amorphous ternary oxide containing indium and gallium in a mole ratio of 1 to 5, Ga atom (bonded to 4 O; 3.30 Å from the defect) at an O vacancy (charge 0; the missing O was bonded to 4 Ga; nearest metals Ga at 1.5 Å, Ga at 2.0 Å, Ga at 2.3 Å, Ga at 2.4 Å and Ga at 3.3 Å) by r²SCAN (remark: such values missed their lab check; a learned potential made the glass) → quadrupole coupling C_Q of ⁷¹Ga 26.9 MHz, field-gradient asymmetry η 0.56
zinc-blende ZnS [F-43m], complex formed by a missing Zn atom and Ga incorporated on the Zn sublattice (V_Zn–Ga_Zn), in the energetically most favorable arrangement on its migration route by r²SCAN (remark: not checked against measurements) → lowest principal value of the elastic dipole (positive if it expands the crystal) (charge -1, Fermi level at the valence band top) -4.4 eV, middle principal value of the elastic dipole (positive if it expands the crystal) (charge -1, Fermi level at the valence band top) -4.2 eV, highest principal value of the elastic dipole (positive if it expands the crystal) (charge -1, Fermi level at the valence band top) -3.8 eV
near-interface interstitial H atom in the SiO2-on-GaN(1-100) stack, host a-SiO2, depth from interface 1: 3.3 Å, bonded neighbors: 1 O at q = +1, 1 Si at q = -1 by HSE06 (remark: one site in one model; its depth differs with its charge; this method missed its lab check) → effective correlation energy U (charge 0) -3.27 eV
W(110)-(2×1)-O with O in threefold hollows at half-monolayer coverage, band of the antisymmetric C-H stretch of CH3 bonded to Si (6 modes per cell) at the reacting site after the step SiMe3(NMe2) → SiMe3* + NMe2*, 1.1 nm² supercell by rev-vdW-DF2 (remark: such values missed their lab check in r2SCAN+rVV10; the product may have lower forms) → harmonic wavenumber (intensity-weighted mean) 3002 cm-1
aqueous reaction Si(NH2)F2-NHSiH3 + HF + H3PO4 (Si–N cleavage, silicon nitride cluster model), microsolvated by 3 additional H2O, c(preassociated etchant) = 1 mol/L, associative path by ωB97M-V/C-PCM//B3LYP-D4 (remark: this method missed its lab check) → Gibbs energy of the fourth intermediate relative to the separated reactants (adduct, 25 °C) -11.1 kJ/mol, Gibbs energy of the fifth transition state relative to the separated reactants (Si-O forms, 25 °C) -4.3 kJ/mol, Gibbs energy of the fifth intermediate relative to the separated reactants (adduct, 25 °C) -65.3 kJ/mol, Gibbs energy of the sixth transition state relative to the separated reactants (Si-N breaks and H transfer, 25 °C) -29.1 kJ/mol, Gibbs energy of the product complex relative to the separated reactants (25 °C) -79.5 kJ/mol
CF3C(O)2CC(CF3)O on Rh(100) by r2SCAN+rVV10//rev-vdW-DF2 (remark: the same calculation in rev-vdW-DF2 missed its lab check) → formation energy (against H2O(g), CH4(g), HF(g) and H2(g)) 9.47 eV
bixbyite In2O3 [Ia-3], Zn on In's site, on the In site with 6 O neighbours at a mean 2.19 Å, net spin 2 μB at charge +1 and 1 μB at charge 0 by DD-r2SCAN (remark: the same atoms are lower as another defect; such values missed their lab check) → vertical emission energy if radiative (electron capture at charge +1) 1.19 eV, vertical photoionization energy (electron release from charge 0) 3.33 eV
wurtzite GaN [P63mc], Mn on Ga's site next to a vacancy of N, charge +2, spin 3/2, about Cs symmetry by PBEsol on HSE06 geometries (remark: may be spin-contaminated) → net spin on all the Ga atoms -0.25 electrons, net spin on all the Mn atoms 3.29 electrons, net spin on all the N atoms -0.05 electrons